Simulation summary

At the LDA level, a neutral Pt-site vacancy in titanium platinum silicide TiPtSi (I-4m2) (under -0.8% of biaxial strain in the (001) plane (on the ordered crystal's own axes), 24-atom cell, from the pure elements) (remark: doubtful: it includes the strain energy of another functional's geometry) shows a formation enthalpy of 4.10 eV.